With HSE06 hybrid DFT, we obtain for Li5InO4 (Pmmn) a calculated band-gap energy of 4.3 eV.
Calculations on CsSc4FeIrTe2 (P4/mmm) with DFT (PBEsol) yield a cell volume per atom of 25 Å³/atom.
With r2SCAN meta-GGA, we obtain for a (110) slab of orthorhombic BAsO4 (boron arsenate) (C2221, orthorhombic) an adsorption energy of H2O at a cation site of -0.78 eV.
With r2SCAN meta-GGA, we obtain for a tetragonal Hg6Ga2Se9(111) slab (P-4n2, tetragonal) (remark: perhaps lowered by a distortion) a surface energy σ of 0.2 J/m².
With r2SCAN meta-GGA, we obtain for monoclinic K2Na2GaVN4 (P2/c, monoclinic) a cell volume per atom of 15 Å³/atom.
Calculations on a (001) slab of orthorhombic MnPt (platinum manganese) (Pnma, orthorhombic) with r2SCAN meta-GGA yield a workfunction of 4.4 eV.
Calculations on LuAc2AlO6 (R-3) with r2SCAN meta-GGA yield a D_calc of 9.40 g/cm³, an energy relative to competing phases of 39 meV atom⁻¹ and a cohesive energy per atom of 6.85 eV/atom.
Calculations on the (10-1) surface of Gd4GaTe3 (P2/c) with r2SCAN meta-GGA yield a r2SCAN E_ads(NH3, molecular) of -1.03 eV.
Calculations on triclinic Sr13Nd3Al8Ta8O48 (P1, triclinic) with r2SCAN meta-GGA yield a cell volume per atom of 12 Å³/atom.
With r2SCAN meta-GGA, we obtain for rhombohedral BaNiO3 (barium nickel trioxide) (R-3m, rhombohedral) a D_calc of 6.28 g/cm³, an energy relative to competing phases of 49 meV atom⁻¹ and a cohesive energy per atom of 4.95 eV/atom.
Calculations on Cu3Be8Al (R3m) with r2SCAN meta-GGA yield a calculated band-gap energy of 0.0 eV.
With r2SCAN meta-GGA, we obtain for tetragonal SnGe2 (I41/amd, tetragonal) a bulk modulus of 58 GPa.
With DFT (PBEsol), we obtain for InGa3Te4 (I422) a shear modulus G of 20 GPa and an E-modulus of 49 GPa.
With r2SCAN meta-GGA, we obtain for monoclinic Cu3Ta4O12 (C2/m, monoclinic) a total magnetic moment per atom of 0.0 μB per atom.
With r2SCAN+U, we obtain for orthorhombic MgNi2O3 (Immm, orthorhombic) a bulk modulus of 197 GPa.
With r2SCAN meta-GGA, we obtain for a monoclinic LiSrBiMoO6(101) slab (P21, monoclinic) an ionization potential (IP) of 5.7 eV.